amorphous MoO3 surface bearing 4.1 OH groups per square nanometer, a model of the native oxide on Mo metal, reaction O-H* + Ru(tmm)(CO)3 → O-Ru(CO)3(tmm·H)* (Ru(tmm)(CO)3 = tricarbonyl(trimethylenemethane)ruthenium) at a full inhibitor layer of aniline (bound by aniline + OH* → C6H6N* + H2O; 2.7 per nm²), 1.46 nm² of surface per supercell by rev-vdW-DF2//r²SCAN+rVV10 (remark: not checked against measurements; a surface atom is drawn up, over an unknown barrier; from a constrained structure, not a true saddle; one patch of a glass that a learned potential made) → ΔE_TS (vs. separated reactants) 0.70 eV, activation barrier relative to the adsorbed state 1.40 eV, increase in TS energy caused by the inhibitor, relative to the uninhibited surface, each at its best site 0.52 eV
amorphous Ta2O5 with 4.7 OH per nm², reaction O-[C5H13O2Si]* + MoCl5 → O-MoCl4* + [C5H13O2Si]Cl at a full inhibitor layer of trimethoxy(propyl)silane (bound by Si(nPr)(OMe)3 + H* → SiC5H13O2* + CH4O; 1.6 per nm²), less one molecule per cell,, 1.27 nm² cell by rev-vdW-DF2//r²SCAN+rVV10 (remark: not checked against measurements; a higher saddle may lie on the way; from a constrained structure, not a true saddle; one patch of a glass that a learned potential made; the slab has a lower form) → ΔE_TS (vs. separated reactants) 1.76 eV, activation barrier relative to the adsorbed state 2.98 eV
a-SiO2 slab with 4.1 surface OH per nm², reaction [C2H3O2]* + CoCp(CO)2 → [C2H3O2]Co(C5H5)(CO)* + CO (CoCp(CO)2 = dicarbonyl(cyclopentadienyl)cobalt) at a full inhibitor layer of acetic acid (bound by AcOH + OH* → C2H3O2* + H2O; 3.4 per nm²), less one molecule per cell,, 1.45 nm² of surface per supercell by rev-vdW-DF2//r²SCAN+rVV10 (remark: not checked against measurements; an unconfirmed saddle; one patch of a glass that a learned potential made; the slab has a lower form) → ΔE_TS (vs. separated reactants) 1.38 eV, activation barrier relative to the adsorbed state 2.00 eV
pristine Ru(0001), reaction Al(iBu)3 → Al(iBu)2* + iBu* (Al(iBu)3 = triisobutylaluminium) at a full inhibitor layer of butanethiol (bound by BuSH → C4H9S* + ½ H2; 5.7 per nm²), 1.57 nm² of surface per supercell by r²SCAN+rVV10 (remark: not checked against measurements; a surface atom is drawn up, over an unknown barrier; the top may be a constrained point on the way into the layer) → ΔE_TS (vs. separated reactants) 7.01 eV
pristine Co(0001), reaction HfCp2Cl2 → Hf(C5H5)2Cl* + Cl* (HfCp2Cl2 = dichlorobis(cyclopentadienyl)hafnium), 0.84 nm² of surface per supercell by r²SCAN+rVV10 (remark: this method missed its lab check on barriers; a higher saddle may lie on the way; crowded by its periodic images) → ΔE_TS (vs. separated reactants) -1.66 eV
clean TiN(100), reaction [C11H19O2]* + Ru(EtCp)2 → EtCp* + [C11H19O2]Ru(EtCp)* (Ru(EtCp)2 = bis(ethylcyclopentadienyl)ruthenium) at a full inhibitor layer of 2,2,6,6-tetramethyl-3,5-heptanedione (enol) (bound by Hthd → C11H19O2* + ½ H2; 1.7 per nm²), 1.78 nm² of surface per supercell by optB88-vdW//r²SCAN+rVV10 (remark: not checked against measurements; from a constrained structure, not a true saddle; its electronic state is in doubt) → ΔE_TS (vs. separated reactants) 5.40 eV, activation barrier relative to the adsorbed state 6.30 eV
Si(100)(2×1) saturated with one NH2/H pair per dimer (all NH2 on one side of the row), reaction [C4H9S]* + HfCl4 → Cl* + [C4H9S]HfCl3 at a full inhibitor layer of butanethiol (bound by BuSH + NH2* → C4H9S* + NH3; 3.4 per nm²), 1.18 nm² of surface per supercell by rev-vdW-DF2//r²SCAN+rVV10 (remark: not checked against measurements; an unconfirmed saddle) → ΔE_TS (vs. separated reactants) 0.54 eV, activation barrier relative to the adsorbed state 1.30 eV
a-HfO2 slab with 6.7 surface OH per nm², reaction [C2H5O]* + Hf(MeCp)2Me(OMe) → Me* + [C2H5O]Hf(MeCp)2(OMe) (Hf(MeCp)2Me(OMe) = methoxo(methyl)bis(methylcyclopentadienyl)hafnium) at a full inhibitor layer of ethanol (bound by EtOH + OH* → C2H5O* + H2O; 5.9 per nm²), 1.19 nm² of surface per supercell by r²SCAN+rVV10 (remark: not checked against measurements; a higher saddle may lie on the way; one patch of a glass that a learned potential made) → ΔE_TS (vs. separated reactants) 2.72 eV, activation barrier relative to the adsorbed state 3.56 eV
hydroxylated monoclinic ZrO2(-111), with 4.5 bridging OH per nm², reaction O-H* + HfCl4 → O-HfCl3* + HCl at a full inhibitor layer of (dimethylamino)trimethylsilane (bound by SiMe3(NMe2) + H* → SiC3H9* + C2H7N; 3.0 per nm²), 1.33 nm² cell by HSE06-D3(BJ)//r²SCAN+rVV10 (remark: not checked against measurements; from a constrained structure, not a true saddle; the top may be a constrained point on the way into the layer) → ΔE_TS (vs. separated reactants) 0.83 eV, increase in TS energy caused by the inhibitor, relative to the uninhibited surface, each at its best site 3.64 eV
bare Mo(110), reaction [C6H5N]H* + Mo(MeCp)(CO)2(NO) → [C6H5N]Mo(CO)2(NO)* + MeCpH (Mo(MeCp)(CO)2(NO) = dicarbonyl(methylcyclopentadienyl)(nitrosyl)molybdenum) at a full inhibitor layer of aniline (bound by aniline → C6H6N* + ½ H2; 2.6 per nm²), 1.54 nm² cell by optB88-vdW//r²SCAN+rVV10 (remark: not checked against measurements; from a constrained structure, not a true saddle; the true top may be higher) → ΔE_TS (vs. separated reactants) 1.87 eV, activation barrier relative to the adsorbed state 2.72 eV
bare Rh(111), reaction Hf(NMe2)4 → C8H23HfN4* + H* (by C-H scission; Hf(NMe2)4 = tetrakis(dimethylamido)hafnium) at a full inhibitor layer of (dimethylamino)trimethylsilane (bound by SiMe3(NMe2) → SiC5H14N* + ½ H2; 2.0 per nm²), 0.99 nm² cell by rev-vdW-DF2//r²SCAN+rVV10 (remark: not checked against measurements; its electronic state is in doubt; r2SCAN+rVV10's magnetism here may be an artefact) → ΔE_TS (vs. separated reactants) 0.05 eV, activation barrier relative to the adsorbed state 0.91 eV, increase in TS energy caused by the inhibitor, relative to the uninhibited surface, each at its best site 2.90 eV, reaction energy from the separated reactants to the adsorbed products -0.37 eV
amorphous Si3N4 with 4.3 NH2 and 4.3 NH per 100 Å² of surface, reaction [C8H18O3P]* + Mo(CO)6 → [C8H18O3P]Mo(CO)5* + CO at a full inhibitor layer of octylphosphonic acid (bound by OctPO3H2 + NH2* → PC8H18O3* + NH3; 4.3 per nm²), less one molecule per cell,, 1.16 nm² of surface per supercell by ωB97M-V//r²SCAN+rVV10 (remark: not checked against measurements; its edge-sharing tetrahedra may be unusually reactive; one patch of a glass that a learned potential made; the reference layer relaxed to a lower form; the slab has a lower form) → ΔE_TS (vs. separated reactants) 1.22 eV, activation barrier relative to the adsorbed state 1.76 eV, reaction energy from the separated reactants to the adsorbed products 0.42 eV, ΔE, separated reactants → separated products 0.43 eV
pristine Cu(111), reaction [C6H5N]H* + AlEt3 → [C6H5N]AlEt2* + C2H6 (AlEt3 = triethylaluminium) at a full inhibitor layer of aniline (bound by aniline → C6H6N* + ½ H2; 5.4 per nm²), 1.48 nm² of surface per supercell by rev-vdW-DF2//r²SCAN+rVV10 (remark: not checked against measurements; a lower path may exist; from a constrained structure, not a true saddle) → ΔE_TS (vs. separated reactants) 4.88 eV, activation barrier relative to the adsorbed state 5.37 eV
w-CoO(0001) with a bridging OH density of 5.7 × 10¹⁴ cm⁻² (Co native oxide model), reaction Mo(C6H6)2 → C12H11Mo* + H* (by C-H scission), 1.40 nm² of surface per supercell by r²SCAN+rVV10 (remark: this method missed its lab check on barriers; a lower path may exist; a structure isn't fully relaxed) → ΔE_TS (vs. separated reactants) 1.04 eV
bare W(110), reaction [C2H3O2]* + WF6 → F* + [C2H3O2]WF5* at a full inhibitor layer of acetic acid (bound by AcOH → C2H3O2* + ½ H2; 7.4 per nm²), 1.48 nm² cell by r²SCAN+rVV10 (remark: not checked against measurements; a higher saddle may lie on the way; its electronic state is in doubt) → ΔE_TS (vs. separated reactants) 2.04 eV
native-oxide model for ruthenium consisting of a disordered RuO2 layer on Ru(0001) with 3.8 OH per square nanometre, reaction HfCp(OMe)3 → Hf(OMe)3* + C5H5* (HfCp(OMe)3 = (cyclopentadienyl)trimethoxohafnium), 1.57 nm² of surface per supercell by rev-vdW-DF2//r²SCAN+rVV10 (remark: r2SCAN+rVV10 missed its lab check on barriers; a lower path may exist; its electronic state is in doubt; one patch of a glass that a learned potential made) → ΔE_TS (vs. separated reactants) -0.43 eV
OH-terminated amorphous TiO2 (4.1 groups/nm²) with Mo(C6H6)* from Mo(C6H6)2 adsorption (C6H6 given off as the byproduct), reaction Mo(C6H6)* + H2 → MoH(C6H6·H)*, 1.46 nm² of surface per supercell by HSE06-D3(BJ)//r²SCAN+rVV10 (remark: not checked against measurements; a lower path may exist; its electronic state is in doubt; one patch of a glass that a learned potential made; the precursor's own reaction is doubtful; the reference surface relaxed to a lower form) → ΔE_TS (vs. separated reactants) 0.24 eV
bare cubic TaN(100), distorted, reaction Hf(NMe2)4 → C8H23HfN4* + H* (by C-H scission, on the surface's metal atoms; Hf(NMe2)4 = tetrakis(dimethylamido)hafnium) at a full inhibitor layer of (dimethylamino)trimethylsilane (bound by SiMe3(NMe2) → SiC5H14N* + ½ H2; 1.9 per nm²), less one molecule per cell,, 1.54 nm² cell by r²SCAN+rVV10 (remark: not checked against measurements; the ideal slab's distortion is peculiar to this cell) → ΔE_TS (vs. separated reactants) -0.49 eV, activation barrier relative to the adsorbed state 1.22 eV, increase in TS energy caused by the inhibitor, relative to the uninhibited surface, each at its best site 2.93 eV
amorphous WO3 with 4.1 OH per nm² (a model of tungsten's native oxide), reaction O-H* + Hf(NMe2)4 → O-Hf(NMe2)3* + HNMe2 (Hf(NMe2)4 = tetrakis(dimethylamido)hafnium) at a full inhibitor layer of butylphosphonic acid (bound by BuPO3H2 + OH* → PC4H10O3* + H2O; 1.4 per nm²), 1.46 nm² cell by HSE06-D3(BJ)//r²SCAN+rVV10 (remark: not checked against measurements; a higher saddle may lie on the way; an unconfirmed saddle; its electronic state is in doubt; may be too low, as electrons probably enter the slab's coarsely sampled conduction band; one patch of a glass that a learned potential made) → ΔE_TS (vs. separated reactants) -0.35 eV, increase in TS energy caused by the inhibitor, relative to the uninhibited surface, each at its best site 0.90 eV
amorphous Al2O3 with 7.2 OH per nm² after the reaction O-H* + Ru(EtCp)(dmpd) → O-Ru(EtCp)* + Hdmpd, reaction Ru(EtCp)* + H2 → RuH* + EtCpH, 1.11 nm² of surface per supercell by r²SCAN+rVV10 (remark: not checked against measurements; from a constrained structure, not a true saddle; one patch of a glass that a learned potential made; the reference surface relaxed to a lower form; the slab has a lower form) → ΔE_TS (vs. separated reactants) 0.60 eV